First-principles data

tetragonal Al$_4$Cu$_4$Pt$_2$IrCoZr$_4$ [#121] by hybrid DFT (HSE06) (remark: doubtful: it includes the strain energy of another functional's geometry) → energy of mixing ΔE$_{mix}$ (reference states: Zr$_2$IrPtCu$_2$Al$_2$ and Zr$_2$CoPtCu$_2$Al$_2$, both in space group P$\bar{4}$m2) -2.888 meV/atom